Calculated properties

According to GGA-PBE, rhombohedral N$_{4}$Nb$_{3}$Zr [R$\bar{3}$m, #166] (2 GPa) has a cell volume per atom of 11 Å³/atom.
At the RPBE level, Mn2PAs [P-6m2] shows a magnetic moment of 1.4 Bohr magnetons per atom.
According to PBE+D3(BJ), monoclinic Al$_{2}$In$_{4}$P$_{5}$Sb [Pm, #6] ([001] axis strained uniaxially by -4.5%) has an electron band mass of 0.11 m_e.
At the vdW-DF-C09 level, tetragonal HfO$_{6}$Pb$_{2}$Zr [P4mm, #99] shows a cell volume per atom of 14 Å³/atom.